formula  symmetry  system  functional  remark  result
3C-SiC  F-43m  W on C's site, charge +4, W relaxed off the site, like an interstitial beside a vacancy, no free-carrier scattering  PBEsol (partly with r2SCAN force constants) + T-matrix and Boltzmann transport  the same calculation in r2SCAN missed its lab check on dopants that give free carriers; the defect's scattering is probably a little low; may not be converged in the phonon mesh  defect concentration giving ΔκL/κL,0 = −10% at 300 K 8.3e+17 per cm³; defect concentration giving ΔκL/κL,0 = −50% at 300 K 1.3e+19 per cm³
t-hafnium(IV) oxide  -  substitutional W impurity at the Hf site (W_Hf)  DFT (r2SCAN)  this charge state isn't settled  r_min(W–O), charge state q = -2 2.04 Å; distance of the W atom from the lattice site, charge -2 0.45 Å
ZnTe  F-43m  slip by 1/2[1-10] on (111), in the shuffle set, with 10×10²⁰ free holes per cm³  LDA on r2SCAN geometries  not checked against measurements  unstable stacking energy, atoms relaxed only perpendicular to the fault plane 745 mJ/m²
InAs (F-43m) with Si on 3.12% of the As sites (5.6×10²⁰ cm⁻³)  -  periodic array of neutral dopants, at the undoped r2SCAN+rVV10 lattice, no spin-orbit coupling  HSE06 on r2SCAN geometries  not checked against measurements  E_VBM − EF 0.183 eV; distance of the Fermi level below the bottom of the conduction band 0.552 eV
Cl loss from adsorbed MoO(NH3)Cl to give MoO(NH3)* and Cl* on β-Mo2N(001) with Mo/N termination  -  -  harmonic transition-state theory on rev-vdW-DF2  this method missed its lab check on barriers  log10(k1/s⁻¹), forward step, T = 200 °C 5.8; log10(k1/s⁻¹), forward step, T = 300 °C 7.1; log10(k1/s⁻¹), forward step, T = 400 °C 8.0; log10 of the reverse reaction rate per site in s⁻¹ at unit coverages and 300 °C 11.4
elementary step Al(C2H5)3I(ads) + Cu(ads) → Al(C2H5)2I(ads) + Cu(C2H5)(ads) on θ-CuAl2(001) with Al termination  -  -  rev-vdW-DF2  the saddle is only one stage's, and another may be higher; DFT didn't follow the whole path; further bonds break past the saddle  Al–C distance in the transition state, breaking bond 2.94 Å; transition-state C–Cu distance for the bond being formed 2.01 Å; magnitude of the TS imaginary frequency with the slab atoms held fixed 67 cm-1; net adsorbate charge at the transition state from Bader analysis -1.30 e; zero-point vibrational energy correction to the forward reaction barrier 0.00 eV
gaseous SiCl2(NH2)  -  name: amidodichlorosilicon  CCSD(T)//ωB97X-D3(BJ)  not checked against measurements  vertical ionisation energy (VIE) 8.21 eV; adiabatic ionization energy (AIE) 6.97 eV; EA (vertical) 1.18 eV; adiabatic EA 2.25 eV; vertical electron detachment energy of the anion 3.31 eV
atomic H adsorbed on Ru(0001) precovered with 1.9 PhEt per nm²  -  1.59 nm² cell, PhEt: ethylbenzene  rev-vdW-DF2  this method missed its lab check on clean surfaces  ΔEf (vs. H2(g)) -0.54 eV
amorphous In2O3  -  O atom (bonded to 4 In; 3.38 Å from the defect) at interstitial H (charge -1; as a hydroxyl; nearest metals In at 2.6 Å, In at 2.7 Å, In at 2.7 Å, In at 2.8 Å and In at 2.9 Å)  DFT (r2SCAN)  not checked against measurements; a learned potential made the glass; it may ionize in a larger cell; metals trap two of the electrons, and in HSE06 such forms are almost never as stable as charge +1; without the cell's charged background, about 0.2 eV higher per unit of positive charge; with the core hole its sign may differ  O 1s binding energy shift without final-state effects, relative to the O average in the defect-free film 0.41 eV; initial-state oxygen 1s core-electron binding energy minus that of the same atom without the defect 0.05 eV
F–Si(100)(2×1) with one Si–F bond per dimer atom  -  surface F atom (bonded to Si of the adsorbate; 0.3 Å above the adsorbate-free surface's top heavy atom) beside reacted SiHCl3 (split into Cl2FHSi (with F from the slab, with no bond to the surface) and Cl (on Si)), coverage = 0.85/nm2  r2SCAN+rVV10  other products may be lower  length of the F-Si bond to the adsorbed species 1.59 Å
(0001) face of β-Si3N4 bearing 6.0 NH2 and 6.0 NH per 100 Å²  -  reaction N-SiH2(NEt2)* + NH2 → N-SiH(NEt2)* + NH3 (hydrogen abstraction by a radical; following N-H* + SiH2(NEt2)2 → N-SiH2(NEt2)* + HNEt2; the grafted Si is bonded to one NH of the surface), lateral cell size 1.50 nm²  r2SCAN+rVV10  no other adsorption site was searched  ZPE correction to the pre-reaction adsorption energy 0.04 eV
gas-phase ion-pair formation e⁻ + Ir(CNMe) → Ir⁺ + CNMe⁻ (as loosely held pieces) + e⁻  -  CNMe: methyl isocyanide  r2SCAN-D4//ωB97X-D3(BJ)  not checked against measurements; a ground state's spin is unsure  Eth (thermochemical, 0 K) 12.04 eV
Pd_5 cluster on the clean α-Al2O3(0001) surface  -  energetically best arrangement flat on the substrate  r2SCAN+rVV10  the flat form isn't level  min. d(Pd–Pd), intracluster 2.51 Å; distance to the nearest surface O atom 2.17 Å; qB(cluster) -0.29 e; cluster net spin magnetic moment from Hirshfeld analysis 1.8 μ_B; E_adh (vs. isolated cluster at its as-adsorbed geometry, positive if bound) 5.29 eV
Sc + In system (two neutral atoms in free space)  -  lowest-energy electronic solution found, vs. two non-interacting atoms  scalar-relativistic LDA  not checked against measurements  interaction energy at a separation of 0.3 Å 6910.1 eV; interaction energy at a separation of 0.35 Å 4651.3 eV; interaction energy at a separation of 0.4 Å 3259.2 eV; interaction energy at a separation of 0.45 Å 2356.8 eV; interaction energy at a separation of 0.5 Å 1753.6 eV; interaction energy at a separation of 0.6 Å 1006.2 eV
gaseous AsFCl2  -  name: dichlorofluoroarsine  ωB97M-V without VV10//ωB97X-D3(BJ)  -  magnitude of the dipole moment 1.98 D
P/h-BN (one atom on a free-standing monolayer with a single B vacancy)  -  -  transition-state theory on HSE06-D3(BJ) on r2SCAN+rVV10 geometries  not checked against measurements; only between two bound sites, not for getting free; leaving the opening costs more; rough, by a factor of ten or more; no tunnelling  base-10 logarithm of the through-sheet barrier-crossing rate in s⁻¹ (from the landing position, 25 °C) -59.6; base-10 logarithm of the through-sheet barrier-crossing rate in s⁻¹ (from the landing position, 400 °C) -19.2